Simulation summary

PdZrMoSe6 (Cm), neutral Se vacancy (site 1 of 6), 27-atom cell by r²SCAN+rVV10 => mean outward shift of the defect site's first shell of neighbours 0.109 Å, largest shift of a host atom 0.284 Å
Hg6CdMgSe8 (Amm2), neutral Se vacancy (next to 1 Cd and 3 Hg), 32-atom supercell by r²SCAN => mean outward shift of the defect site's first shell of neighbours -0.214 Å, largest shift of a host atom 2.196 Å